First-principles data

monoclinic Cd1 Mg1 O6 Zn4 (Cm, monoclinic) by DFT-PBEsol → lattice constant a 17.06 Å, lattice constant b 3.267 Å, lattice constant c 5.687 Å
cubic strontium monoselenide (Fm-3m, cubic), neutral missing Sr atom, 32-site supercell by DFT-r2SCAN (remark: doubtful: the moment doesn't fit the electron count, so bands are partly filled on this k-mesh) → net spin moment of the cell 1.778 μB, largest spin moment on one atom 0.128 μB
rhombohedral In2 S1 Se1 (R3m, rhombohedral), two-dimensional (2D) nanosheet, 3 monolayers by rev-vdW-DF2 (remark: doubtful) → electron affinity 5.09 eV
rhombohedral carbon (R-3m, rhombohedral), two-dimensional (2D) nanosheet, 3 monolayers by DFT (LDA) (remark: doubtful: the k-mesh, or the interpolation on it, may be too coarse) → cleavage energy 0.26 J/m²
KO3Cl phase II (R3m, rhombohedral) by r²SCAN+D3(BJ)-ATM → hole mass (harmonic mean over directions) 2.366 m_e, highest zone-centre vibration of the computed cell 972.7 cm⁻¹
Pd3P2S8 (P-3m1), sheet, 2 layers by PBE0@PBE → electron affinity 4.15 eV
trigonal Al2 As3 Ga1 (P3m1, trigonal), neutral Ga on the Al site (site 3 of 4), 36-site supercell by HSE06@PBE → calculated widest gap near the Fermi level 1.615 eV, calculated gap between filled and empty levels 1.615 eV
hexagonal Au1 Ge1 Sc1 (P63mc, hexagonal), (10-10) face, slab thickness = 14.9 Å by MACE-MPA-0 (machine-learned potential) → surface energy 1.26 J/m²